Computed values

formula & symmetry & case & theory & result \\
\hline
MoAl & - & (100) film, about 8 Å thick, with Pt for the outermost Al & vdW-DF-cx & density of states within about 0.2 eV of the Fermi energy 0.551 states/eV per atom \\
trigonal intermetallic BaCaPt₂Ga₂ & #164 & (112̄0) surface plane, 8.8 Å thick film & SevenNet-l3i5 (machine-learned potential) & E_surf 0.59 J m-2 \\